| formula | case | theory | remark | result |
|---|---|---|---|---|
| AlN | sulfur-hafnium pair (S_{N}–Hf_{Al}), charge +1, spin 1/2, about Cs symmetry, nucleus: N with 3 Al at 1.86 to 1.88 Å and 1 Hf at 2.11 Å, 2.11 Å from the atom with the most spin | HSE06 | - | a_iso(¹⁴N) -1.17 MHz; ¹⁴N anisotropic hyperfine constant b (A∥ = a + 2b) 2.16 MHz; ¹⁴N NQCC -0.68 MHz; electric field gradient asymmetry parameter 0.46; Voronoi spin population of the atom 0.053 electrons; atomic p spin population ρp (PAW sphere) 0.014 electrons |
| c-BN | magnesium-magnesium pair (Mg_{B}–Mg_{B}), charge -1, spin 1/2, about C2v symmetry, nucleus: N with 3 B at 1.51 to 1.53 Å and 1 Mg at 1.84 Å, 2.75 Å from the atom with the most spin, mean of 2 alike | r2SCAN on HSE06 geometries | in a test radical the isotropic part was over 25% off the all-electron value | a_iso(¹⁴N) 7.03 MHz; ¹⁴N anisotropic hyperfine constant b (A∥ = a + 2b) 6.45 MHz |